Simulation summary

monoclinic Ag₂ZnSi₂ (space group C2/m) by GGA-PBEsol => lowest optical phonon at the zone centre (negative if imaginary) 47.72 cm⁻¹
CuAu-ordered copper indium sulfide (space group P-4m2) by vdW-DF2 => lowest optical phonon at the zone centre (negative if imaginary) 62.81 cm⁻¹
tetragonal NbNi₂Fe (space group P4/mmm) by r²SCAN => lowest optical phonon at the zone centre (negative if imaginary) 134.2 cm⁻¹
tetragonal Pt₂AuAl (space group P4/mmm) by EAM (force field) (remark: doubtful: it relaxed to a cell whose proportions differ from the given one's by over 8%) => lowest optical phonon at the zone centre (negative if imaginary) 61.75 cm⁻¹
rhombohedral InAlSb₂ (space group R3m) by PET-OMAD-S (machine-learned potential) => lowest optical phonon at the zone centre (negative if imaginary) 44.79 cm⁻¹
tetragonal Sc₅Bi₄Se (space group I4/mmm) by SevenNet-0 (machine-learned potential) => lowest optical phonon at the zone centre (negative if imaginary) 20.28 cm⁻¹
SnS2, sheet, +2.4% biaxial strain in its plane by GGA-PBEsol => lowest optical phonon at the zone centre (negative if imaginary) 191.0 cm⁻¹
MnNiPt6 (space group I4/mmm) by MACE-MPA-0 (machine-learned potential) => lowest optical phonon at the zone centre (negative if imaginary) 71.34 cm⁻¹